Computed values

Q: What does r2SCAN molecular dynamics give for one impact of a neutral 25 eV Kr atom on GaN(0001), with three Cl for every four top Ga atoms (incident along the normal, on a line that passes 1.42 Å from Cl 1.8 Å above the top and 0.16 Å from Ga 0.1 Å below the top, slab at 0 K, depths below the host's highest atom, negative above it) (remark: one trajectory, not a mean)?
A: The gain in potential energy (at 1.3 fs) is -0.03 eV, the gain in potential energy (at 9.8 fs) is 0.06 eV, the gain in potential energy (at 18.4 fs) is 0.84 eV, the gain in potential energy (at 27.1 fs) is 3.55 eV, the gain in potential energy (at 38.2 fs) is 6.14 eV and the gain in potential energy (at 51.4 fs) is 7.97 eV.

Q: What does HSE06 at r2SCAN's lattice give for a pair made of Si substituting for Hf and Ga substituting for Hf in ordered Hf0.5Zr0.5O2 (space group Pc) (polar orthorhombic phase, Hf and Zr in alternate (001) planes, charge -1, C1 symmetry)?
A: The mean distance from Si to 4 O neighbours (for the defect's Si) is 1.656 Å.

Q: What does DFT (r2SCAN) give for Mn_Ge at the perfect screw dislocation in Ge (space group Fd-3m) (Burgers vector 1/2⟨110⟩, line along ⟨110⟩, core structure: glide set, reconstructed with a double period, one defect per 16.1 Å of line) (remark: this method missed its lab check in Si)?
A: The binding energy to the dislocation (positive if they attract, Fermi level 0.05 eV above the valence band) is 1.02 eV and the binding energy to the dislocation (positive if they attract, Fermi level 0.15 eV above the valence band) is 1.02 eV.

Q: What does hybrid DFT (HSE06) give for Sc substituting for Hf in tetragonal HfO2?
A: The displacement of the Sc atom from the lattice site (charge +1) is 0.16 Å.

Task: estimate the r2SCAN+rVV10 result for the band of the bend of SiH bonded to three Si (8 modes per cell) at the reacting site before the step Si-H* + Mo(NtBu)2(NMe2)2 → Si-Mo(NtBu)2(NMe2)* + HNMe2 on Si(100)-(2×1), with one H on each dimer atom (1.2 nm² cell) (remark: not checked against measurements).
Answer: infrared intensity (per cell, field normal to the surface) 0.9 km/mol

Q: What does hybrid DFT (HSE06) give for As on Si's site next to Hf on Si's site in alpha-quartz SiO2 (space group P3221) (in its lowest form at each charge) (remark: not checked against measurements)?
A: The relaxation volume (charge +1, Fermi level at the valence band top) is 16.6 Å³, the relaxation volume (charge +1, Fermi level at the conduction band bottom) is 33.4 Å³, the slope of the formation energy with tensile biaxial strain in the (001) plane (charge +1, Fermi level at the valence band top) is -55 meV/%, the slope of the formation energy with tensile strain under uniaxial stress along [100] (charge +1, Fermi level at the valence band top, minimum over orientations) is -62 meV/% and the slope of the formation energy with tensile strain under uniaxial stress along [100] (charge +1, Fermi level at the valence band top, maximum over orientations) is 36 meV/%.

Task: estimate the r2SCAN+rVV10 result for a Si atom (bonded to 2 H and 2 I, and to O of the surface) of intact adsorbed SiH2I2 on hydroxylated wurtzite ZnO(0001) (5.6 bridging OH/nm²) (coverage 0.92 per nm²) (remark: the slab has an unscreened polarization field; at best metastable, as a reacted form is lower; a bond of the surface opens).
Answer: shortest bond length Si-H 1.47 Å, longest bond length Si-H 1.50 Å, shortest bond length Si-I 2.57 Å, longest bond length Si-I 2.80 Å, bond length Si-O (to the surface) 1.73 Å and height above the adsorbate-free surface's top heavy atom 1.7 Å

Q: What does DFT (r2SCAN) give for a Zn atom (bonded to 4 O; 3.87 Å from the defect) at interstitial H (charge -1; as H on metal; nearest metals In at 1.9 Å, In at 2.0 Å, In at 2.8 Å, Zn at 3.0 Å and In at 3.2 Å) in non-crystalline In-Zn oxide of metal composition In:Zn = 5:1 (remark: not checked against measurements; a learned potential made the glass; usually not the lowest form at this charge; includes a lasting rearrangement of the glass; without the cell's charged background, about 0.2 eV higher per unit of positive charge; with the core hole its sign may differ)?
A: The initial-state Zn 1s binding-energy shift (relative to its element's mean in the defect-free film) is -0.28 eV and the initial-state Zn 1s binding-energy shift (relative to the same atom without the defect) is 0.00 eV.

Q: What does PBE0-D3(BJ)//ωB97X-D3(BJ) give for gaseous Co(MeCp)(chd)⁻ (doublet, anion of: (1,3-cyclohexadiene)(methylcyclopentadienyl)cobalt)?
A: The electronic energy of the quartet relative to the doublet is 0.21 eV.

Task: estimate the DFT (LDA) result for Ga-doped tetragonal (P42/nmc) Hf0.75Zr0.25O2 with Ga on 12.5% of cation sites and compensating vacancies on 3.12% of O sites (stress-free, one quasi-random Hf21Zr7Ga4O62 cell) (remark: the same calculation in r2SCAN+rVV10 missed its lab check; the tetragonal cell is distorted, and is tetragonal only on average).
Answer: energy relative to the polar Pca21 phase -41.1 meV per formula unit

Task: estimate the r2SCAN+rVV10 result for Bi_3/CoSi2(111) (bare, Si-Co-Si-terminated) (unreacted with the surface) (remark: this method missed its lab check; a larger cell may hold a lower, longer shape).
Answer: energy of the heaped or upright form less the flat-lying form 2.22 eV

Task: estimate the RPBE result for Nb solute at the Σ13 (31-40)/[0001] symmetrical tilt grain boundary of hcp Ru (one solute atom per 0.83 nm²) (remark: only its sign in r2SCAN was checked against measurements; the host has moments that may be an artifact).
Answer: Rice-Wang change in the work of separation per solute atom (negative if embrittling) (solute left where the cleavage finds it) 0.43 eV

Q: What does LAK on r2SCAN geometries give for an O atom (bonded to 2 In and 2 Zn; 3.61 Å from the defect) at an O vacancy with one H 2.0 Å away (charge -1; as H on metal; the missing O was bonded to 1 In and 3 Zn; the metals nearest to the vacant site are In at 1.6 Å, Zn at 1.9 Å, Zn at 2.1 Å, Zn at 2.6 Å and Zn at 3.3 Å) in non-crystalline In-Zn oxide of metal composition In:Zn = 1:1 (remark: such values missed their lab check; a learned potential made the glass; it may ionize in a larger cell; metals trap two of the electrons, and in HSE06 such forms are almost never as stable as charge +1)?
A: The quadrupole coupling C_Q of ¹⁷O is 3.43 MHz.

Task: estimate the hybrid DFT (HSE06) result for a Hf atom (bonded to 5 O at 1.96 to 2.07 Å; 2.3 Å from the defect's centre; 2.1 Å into the amorphous HfO2 from the interface) at an O vacancy with added 2 H (charge +4; at the interface) in a stack of amorphous HfO2 on an amorphous In3GaZn2O8 substrate (remark: one small model of the interface; includes a wider rearrangement of the stack; the passivant doesn't stay bonded at the defect).
Answer: intrinsic-atomic-orbital (IAO) charge of Hf (ground state) 1.54 e

Task: estimate the LAK with a full core hole on r2SCAN geometries result for an O atom (neighbours In at 2.08 Å (which has 5 O), In at 2.10 Å (6 O), In at 2.24 Å (6 O); 2.49 Å from the defect) at an O vacancy (charge 0; the missing O was bonded to 4 In; nearest metals In at 1.9 Å, In at 2.1 Å, In at 2.2 Å, In at 2.6 Å and In at 3.6 Å) in non-crystalline In-Ga oxide of metal composition In:Ga = 2:1 (remark: such values missed their lab check; a learned potential made the glass; it may ionize in a larger cell).
Answer: shift of the onset of the O K-edge absorption (relative to the same atom without the defect) -0.02 eV and shift of the centroid of the O K-edge absorption (relative to the same atom without the defect) 0.02 eV

Task: estimate the DFT (r2SCAN) result for an O atom (bonded to 4 In; 2.97 Å from the defect) at an O vacancy (charge 0; the missing O was bonded to 3 In; nearest metals In at 2.1 Å, In at 2.2 Å, In at 2.8 Å, In at 3.6 Å and In at 3.6 Å) in a-InGaZnO (In:Ga:Zn = 10:1:1) (remark: not checked against measurements; a learned potential made the glass; it may ionize in a larger cell; includes a lasting rearrangement of the glass; with the core hole its sign may differ).
Answer: initial-state O 1s binding-energy shift (relative to its element's mean in the defect-free film) 0.34 eV and initial-state O 1s binding-energy shift (relative to the same atom without the defect) 0.15 eV